Si2N2O (Cmc21), O on N's site next to interstitial H, charge -1, spin 1/2, about C1 symmetry, nucleus: Si with 1 O at 1.63 Å and 3 N at 1.73 Å, 4.99 Å from the atom with the most spin; DD-PBE0 on HSE06 geometries (remark: this charge is never the stable one); net spin on the atom (in its Voronoi cell) 0.009 electrons
Si-terminated fluorite CoSi2(111) with a flat, clean surface, (Co) subsurface layer 0.77 Å below the top layer as cut, in-plane cell area 147 Å²; r²SCAN; relaxation of the top interlayer spacing (negative if it contracts) -15.1 %
Al(N(CH₃)₂)2F → Al(N(CH₃)₂)F + N(CH₃)₂ (all species adsorbed, Al₃Ti(110), Al termination); RPBE//rev-vdW-DF2 (remark: this method puts whole depositions too far uphill); reaction energy (each species adsorbed separately) 0.01 eV
Zn-V co-doped wurtzite AlN with 4.17% Zn and 2.08% V on the cation sites, cell relaxed to zero stress, single Al₄₅Zn₂VN₄₈ SQS, lowest-energy polarization inversion path found with no imposed uniformity, 48 f.u.; HSE06 on r2SCAN+rVV10 geometries (remark: not checked against measurements); switching barrier 87.1 meV per formula unit
gaseous VCl3(NCO); ωB97M-V//PBE0-D3(BJ); ground-state spin multiplicity 2
an adlayer of CH3CH(CH2)CH3 on Al/Sc-terminated Al3Sc(111), 1.16 nm² cell; optB88-vdW//rev-vdW-DF2 (remark: not checked against measurements); mean formation energy per adsorbate (0.9 per nm², against CH4(g) and H2(g)) 2.01 eV; mean formation energy per adsorbate (1.7 per nm², against CH4(g) and H2(g)) 1.96 eV; mean formation energy per adsorbate (2.6 per nm², against CH4(g) and H2(g)) 1.94 eV; mean formation energy per adsorbate (3.4 per nm², against CH4(g) and H2(g)) 1.90 eV; mean formation energy per adsorbate (4.3 per nm², against CH4(g) and H2(g)) 2.13 eV; mean formation energy per adsorbate (5.2 per nm², against CH4(g) and H2(g)) 2.39 eV
W substituting for Al at the Σ3 (111)[1-10] symmetric tilt grain boundary in CsCl-type IrAl, substituting on the most compressed Al site, one solute atom per 0.62 nm²; r²SCAN (remark: not checked against measurements); segregation energy from a substitutional site in bulk IrAl (negative if bound) -2.08 eV
amorphous indium gallium zinc oxide with an atomic ratio of In:Ga:Zn = 2:1:2, Ga atom (bonded to 4 O; 1.81 Å from the defect) at an O vacancy (charge +2; the missing O was bonded to 1 Ga and 3 Zn; nearest metals Ga at 1.8 Å, Zn at 2.0 Å, Zn at 2.2 Å, Zn at 2.7 Å and In at 3.6 Å); r²SCAN (remark: such values missed their lab check; a learned potential made the glass); quadrupole coupling C_Q of ⁷¹Ga 17.3 MHz; field-gradient asymmetry η 0.35
monoclinic HfO₂ (P2₁/c), Fᵢ-S_{O}, charge +1, on the O site with 3 Hf at 2.04 to 2.14 Å, atom: Hf with 6 O at 2.07 to 2.23 Å, 1 F at 2.16 Å and 1 S at 2.93 Å, 2.2 Å from the defect; HSE06 ΔSCF on r2SCAN geometries (remark: such values missed their lab check, which had only other elements; the frozen core may make Hf's shifts 10 to 20% too large); core-level Hf 4f binding-energy shift (relative to the perfect crystal) 0.43 eV
Ge₂H₆(g) + e⁻ → GeH₃⁻(g) + GeH₃(g); PBE0-D3(BJ)//ωB97X-D3(BJ) (remark: not checked against measurements); thermochemical threshold energy at 0 K 1.36 eV
the gas-phase dissociative ionization e⁻ + HfFCl2 → HfFCl + Cl⁺ + 2 e⁻; CCSD(T)//ωB97X-D3(BJ) (remark: not checked against measurements; spin-contaminated); thermochemical threshold energy at 0 K 18.00 eV
amorphous SiO₂ with 4.1 OH/nm², reaction O-[C4H12NSi]* + HfCp(OMe)3 → O-Hf(C5H5)(OMe)2* + [C4H12NSi]OMe (HfCp(OMe)3 = (cyclopentadienyl)trimethoxohafnium) at a full inhibitor layer of bis(dimethylamino)dimethylsilane (bound by SiMe2(NMe2)2 + H* → SiC4H12N* + C2H7N; 2.1 per nm²), less one molecule per cell,, slab cell with a surface area of 1.45 nm²; ωB97M-V//r2SCAN+rVV10 (remark: not checked against measurements; one patch of a glass that a learned potential made; the reference layer relaxed to a lower form; the slab has a lower form); reaction energy (from the separated reactants to the adsorbed products) -0.40 eV; reaction energy (from the separated reactants to the separated products) -0.14 eV
the reaction (Cp)* → CHCHCHCHCH* on Ni/Si-terminated NiSi(010) (axes b < a < c); rev-vdW-DF2 (remark: the barrier may be too low, as DFT didn't follow the whole path); C-C distance in the transition state (breaking bond) 2.10 Å; magnitude of the transition state's imaginary frequency (rigid slab) 254 cm-1; net Bader charge on the adsorbate in the transition state -1.98 e; zero-point correction to the forward barrier -0.07 eV
the gas-phase dissociation Cu(NMe2) → Cu + NMe2; ωB97M-V//ωB97X-D3(BJ) (remark: not checked against measurements); bond dissociation energy at 0 K 1.86 eV
hydroxylated α-Al₂O₃(0001) surface with 15.3 bridging OH groups per nm², band of the O-H stretch of OH bonded to two Al (the higher in wavenumber of 2 such; 3 modes per cell) at the reacting site before the step O-H* + MoF6 → O-MoF5* + HF, A_cell = 1.4 nm²; GGA-PBEsol; mean length of the stretching bonds 0.968 Å
gas-phase electron-impact dissociative ionization e + GeF₂(NH₂) → GeF₂⁺ + NH₂ + 2e; PBE0-D3(BJ)//ωB97X-D3(BJ) (remark: not checked against measurements); thermochemical threshold energy at 0 K 12.84 eV
wz-AlN with a cation-site Nd concentration of 25%, cell relaxed to zero stress, single Al₃₆Nd₁₂N₄₈ SQS, lowest-energy polarization inversion path found with no imposed uniformity, 48 f.u.; r²SCAN (remark: not checked against measurements); switching barrier 54.5 meV per formula unit
an adlayer of atomic Ru on Al-terminated RuAl(100), 1.07 nm² cell; rev-vdW-DF2 (remark: not checked against measurements); mean formation energy per adsorbate (0.9 per nm², against Ru(s)) 1.54 eV
gaseous WF2Cl2, name: dichlorodifluorotungsten; B2GP-PLYP-D3(BJ)//ωB97X-D3(BJ); electronic energy of the singlet relative to the triplet 0.17 eV
h-BN on monolayer WSe2, mean line of the regular Se atoms inside the monolayer WSe2 in a stack; PBEsol ΔSCF on HSE06+D3(BJ) geometries (remark: one small model of the interface); difference of the Se 3d binding energy from that of gaseous H2Se (the solid's counted from the valence band maximum of monolayer WSe2, and the gas's from the vacuum level) -8.06 eV
amorphous TiO₂ with 4.1 OH/nm², reaction O-H* + Mo(NMe2)4 → O-Mo(NMe2)3* + HNMe2 (Mo(NMe2)4 = tetrakis(dimethylamido)molybdenum), 1.46 nm² supercell, gas pressure 10 Pa; transition-state theory on HSE06-D3(BJ)//r2SCAN+rVV10 (remark: r2SCAN+rVV10 missed its lab check on sticking probabilities; a lower path may exist; an electron probably moves on adsorption; one patch of a glass that a learned potential made); log10 of the net rate per site in s⁻¹, ignoring competing reactions (150 °C) 1.8; log10 of the net rate per site in s⁻¹, ignoring competing reactions (250 °C) 3.6; log10 of the net rate per site in s⁻¹, ignoring competing reactions (350 °C) 4.1; log10 of the net rate per site in s⁻¹, ignoring competing reactions (450 °C) 3.9
ZnEt2 on the adsorbate-free Co(0001) surface, associative (non-dissociative) adsorption at 0.68 nm⁻²; r2SCAN+rVV10 (remark: this method missed its lab check; at best metastable, as a reacted form is lower in r2SCAN+rVV10); adsorption energy (negative if bound) -1.47 eV
gaseous GeH3(SH), name: (sulfanyl)germane; ωB97M-V//ωB97X-D3(BJ) (remark: the ion is at best metastable); Ge 4p share of the extra electron's orbital in the relaxed anion 39 %; S 3p share of the extra electron's orbital in the relaxed anion 30 %; Ge 4s share of the extra electron's orbital in the relaxed anion 16 %; H 1s share of the extra electron's orbital in the relaxed anion 12 %; root-mean-square radius of the extra electron's orbital in the relaxed anion 2.3 Å
CoSi (P2₁3), Re_{Si}; r²SCAN; relaxation volume (216-site supercell) 6.1 Å³; distance from the defect atom to the nearest Co atom 2.39 Å; displacement of the Re defect atom from the center of its site 0.09 Å; Bader charge of the Re defect atom 0.18 e
Ce-doped polar orthorhombic HfO₂ (Pca2₁) with Ce on 6.25% of cation sites, (111) film, +1% epitaxial strain, one Hf₃₀Ce₂O₆₄ SQS supercell; r2SCAN+rVV10; effective coordination number of Ce 6.7; mean bond length of Ce 2.267 Å; effective coordination number of Hf 6.7; mean bond length of Hf 2.140 Å; effective coordination number of O 3.4; mean bond length of O 2.145 Å
ZrN (Fm-3m), C trapped at a vacancy of N, relative to the defect-free crystal, C adjacent to 6 Zr, CH₄ as C source and H₂ as by-product, pure N as reservoir for the removed N; RPBE on rescaled r2SCAN geometries (remark: not checked against measurements); solution energy (without zero-point energy) 2.37 eV; solution energy (with zero-point energy from r2SCAN) 1.83 eV
amorphous indium gallium zinc oxide with an atomic ratio of In:Ga:Zn = 3:1:1, O atom (bonded to 3 In and 1 Zn at 2.02 to 2.22 Å), undefected host, quenched structure no. 3; r²SCAN (remark: such values missed their lab check; a learned potential made the glass); quadrupole coupling C_Q of ¹⁷O 2.18 MHz; field-gradient asymmetry η 0.66
oxygen interstitial in an tungsten(110)/amorphous Al₂O₃/tungsten(110) stack, 2.2 Å from the terminating plane of the electrode at interface 1, density per area 8.8×10¹³ cm⁻²; r²SCAN (remark: one site in one model; includes a wider rearrangement of the stack; not checked against measurements); formation energy at the electrode's Fermi level (against O2 molecules) -5.01 eV
Ta₆Zn₇ (R-3m); rev-vdW-DF2 (remark: not checked against measurements); formation energy -0.09 eV/atom
L12 PtCu₃, single-crystalline, specularity parameter p = 0, average over crystal orientations; r2SCAN + a Boltzmann size-effect model (remark: not checked against measurements; its bulk resistivity comes from a calculation that missed its lab check); thin-film resistivity at 295 K (5 nm thick) 11.1 μΩ cm; thin-film resistivity at 295 K (10 nm thick) 7.44 μΩ cm; thin-film resistivity at 295 K (20 nm thick) 5.38 μΩ cm; thin-film resistivity at 295 K (50 nm thick) 4.02 μΩ cm
H⁻ formation from gaseous GeH₂(NH₃) by electron-induced ion-pair dissociation, leaving GeH(NH₃)⁺; ωB97M-V//ωB97X-D3(BJ) (remark: not checked against measurements); thermochemical threshold energy at 0 K 8.49 eV
CH₃NH₂ on Ni-terminated δ-Ni₂Si(100), axes b < a < c; r2SCAN+rVV10//rev-vdW-DF2 (remark: the same calculation in rev-vdW-DF2 missed its lab check on binding energies); harmonic free energy of adsorption at 10 Pa (200 °C) -0.34 eV; harmonic free energy of adsorption at 10 Pa (300 °C) -0.10 eV; harmonic free energy of adsorption at 10 Pa (400 °C) 0.13 eV